1. rhombohedral ordered In₀.₅Ga₀.₅Te (space group R3̄m, rhombohedral): PBEsol formation energy from the elements -0.25 eV/atom
2. InLiO (space group P4/mmm): PBE lattice parameter along the a axis 3.033 Å, cell parameter along the c axis 4.528 Å, density 5.491 g/cc, nearest-neighbor distance averaged over all atoms 2.184 Å, minimum nearest-neighbour distance 2.145 Å
3. Ta3Nb3AsP5 (space group Cm): r2SCAN mixing energy relative to TaNbP₂ and TaNbAs₂ in the Cm structure 5.895 meV atom⁻¹
4. TiGaO3 (space group R3c): HSE06 magnetic moment per atom 0.20 μB per atom
5. In, slab model of the (110) surface, about 15 Å thick, with antimony in place of the outermost indium: PBEsol work function Φ 4.53 eV
6. ordered BiSbSe₀.₅S₀.₅Te₂, two-dimensional structure: PBE0@PBE theoretical maximum bandgap in the neighbourhood of the Fermi energy 1.796 eV, theoretical HOMO-LUMO gap 1.796 eV
7. trigonal Sc₂InN₃ (space group P3̄m1, trigonal), substitutional O impurity at the N site (ON) (site 4 of 4), 16.7% O substitution: r2SCAN theoretical maximum bandgap in the neighbourhood of the Fermi energy 1.002 eV, theoretical HOMO-LUMO gap 0.000 eV
8. A15 Nb₃Al (space group Pm3̄n, cubic), substitutional Zr impurity at the Nb site (ZrNb), 16.7% Zr substitution: PBE (remark: doubtful: the average over energy may be far from the value at the Fermi level itself, and can even change the other way) D(E) averaged from about 0.4 eV below to about 0.4 eV above E_F 1.298 states/eV per atom
9. hexagonal H₄NF (space group P6₃mc, hexagonal): HSEsol theoretical energy band gap 7.93 eV
10. zincblende CdTe (space group F4̄3m, cubic): PBE aggregate compressional wave velocity V_P 3.110 km s⁻¹, transverse sound velocity v_t of the polycrystalline aggregate 1.557 km s⁻¹, Debye temperature Θ_D from the average sound velocity 157.1 K [measured: longitudinal speed of sound 3.4 km/s (zincblende, 300 K), transverse speed of sound 1.7 km/s (zincblende, 300 K), Debye temperature 164 K (sphalerite, 0 K)]
11. cubic CaMg₄Y (space group F4̄3m, cubic), substitutional Cd impurity at the Mg site (CdMg), substituted fraction x = 1/16: optB88-vdW D(E) averaged from about 0.4 eV below to about 0.4 eV above E_F 0.777 states/eV per atom
12. orthorhombic NbWMo₂S₈ (space group Pmm2, orthorhombic): r2SCAN (remark: doubtful) D(E) averaged from about 0.4 eV below to about 0.4 eV above E_F 0.226 states/eV per atom
13. TaC, slab model of the (112̄0) surface, roughly 11 angstroms thick: r²SCAN+SOC D(E) averaged from about 0.2 eV below to about 0.2 eV above E_F 0.523 states/eV per atom
14. GaAl5N6 (space group P3m1), neutral Al vacancy (site 5 of 5), 48-atom cell, from the pure elements: SevenNet-0 (machine-learned potential) energy of formation 8.88 eV
15. tetragonal Be₃ZnO₄ (space group I4̄2m, tetragonal), neutral Be monovacancy (VBe) (site 2 of 2), +0.5% biaxial strain in the (001) plane, 40-atom supercell: PBEsol average outward relaxation of the first-neighbor shell around the defect 0.289 Å, largest displacement of a host atom 0.295 Å
16. monoclinic ordered WS₁.₅Se₀.₅ (space group Cm, monoclinic): PBE+D3(BJ) V/N 18.0 Å3/atom